Calculated properties

| compound | space group | case | observed | theory | mean surface energy of the equilibrium morphology [J/m^2] | percentage of total facet area from the dominant form in the equilibrium morphology [%] | flatness of the equilibrium crystal habit | crystal elongation from the Wulff construction | degree of sphericity of the equilibrium crystal habit | energy of formation of a 5 nm nanocrystal [eV per atom] |
|---|---|---|---|---|---|---|---|---|---|---|
| Be | P6_3/mmc | face: (0 0 1) | Be (hcp, P63/mmc): mean surface energy = 1 J/m² | r²SCAN+rVV10 | 1.89 | 45 | 1 | 1.07 | 0.93 | 0.152 |